| crystal | space group | system | method | result |
|---|---|---|---|---|
| Rb2ScInIBr5 | P1 | - | r2SCAN | highest Γ-point phonon frequency of the simulation cell 234.7 cm⁻¹; formation energy referenced to the R-3 phases of Rb2ScInI6 and Rb2ScInBr6 -3.329 meV atom⁻¹ |
| NiO | R-3m | uniaxial strain ε = -1.5% along [11-20] | SevenNet-l3i5 (machine-learned potential) | highest Γ-point phonon frequency of the simulation cell 390.8 cm⁻¹; strain energy 1.317 meV atom⁻¹; uniaxial stress (+ tensile, − compressive) -2.967 GPa |
| AlSiS | C2/m | - | LDA | highest Γ-point phonon frequency of the simulation cell 527.4 cm⁻¹ |
| PtGa2S4 | C2/m | - | rVV10 | highest Γ-point phonon frequency of the simulation cell 348.3 cm⁻¹ |
| ZrSi2C3 | Imm2 | - | HSE06 | highest Γ-point phonon frequency of the simulation cell 812.0 cm⁻¹ |
| InGa2AlO6 | P1 | - | r2SCAN | highest Γ-point phonon frequency of the simulation cell 767.2 cm⁻¹; formation energy referenced to the R-3 phases of In3AlO6 and Ga3AlO6 26.39 meV atom⁻¹ |
| Mg2Zn4SSe2Te3 | Pm | - | r2SCAN | highest Γ-point phonon frequency of the simulation cell 336.1 cm⁻¹; formation energy referenced to the Pm phases of Zn6SSe2Te3 and Mg6SSe2Te3 17.18 meV atom⁻¹ |
| ZnNi2V2O8 | Cmce | - | HSE06 | highest Γ-point phonon frequency of the simulation cell 935.6 cm⁻¹; max. atomic spin moment ms 1.737 μB; formation energy referenced to the Cmce phases of Zn3V2O8 and Ni3V2O8 0.458 meV atom⁻¹ |
| TaNb3P2N2 | Cm | - | PBEsol | highest Γ-point phonon frequency of the simulation cell 504.1 cm⁻¹; formation energy referenced to the Cm phases of TaNb3P4 and TaNb3N4 253.7 meV atom⁻¹ |
| zircon-type BiVO4 | - | - | r2SCAN | highest Γ-point phonon frequency of the simulation cell 876.7 cm⁻¹ |
| CaMgW2O8 | I-4 | - | PBEsol | highest Γ-point phonon frequency of the simulation cell 896.0 cm⁻¹ |
| Cs4K2Rb2Se3S | Fmm2 | - | HSE06 | highest Γ-point phonon frequency of the simulation cell 145.2 cm⁻¹; formation energy referenced to the P-4m2 phases of Cs2KRbS2 and Cs2KRbSe2 1.627 meV atom⁻¹ |
| Mg3Hf2ZrIr3Al3 | Imm2 | - | r2SCAN | highest Γ-point phonon frequency of the simulation cell 370.4 cm⁻¹; formation energy referenced to the F-43m phases of MgZrIrAl and MgHfIrAl -0.030 meV atom⁻¹ |
| Ga4SiO8 | C2/m | - | r2SCAN | highest Γ-point phonon frequency of the simulation cell 869.8 cm⁻¹ |
| MgLu2SiO6 | R-3 | - | r2SCAN | highest Γ-point phonon frequency of the simulation cell 782.2 cm⁻¹ |
| Y2In2SeS5 | P1 | - | r2SCAN | highest Γ-point phonon frequency of the simulation cell 321.6 cm⁻¹; formation energy referenced to the R3c phases of YInSe3 and YInS3 3.533 meV atom⁻¹ |